Simulation summary

According to PBE, a freestanding sheet of monoclinic HfSn2Se6 in No. 12 (layer count 1) has an ionization potential of 5.92 eV.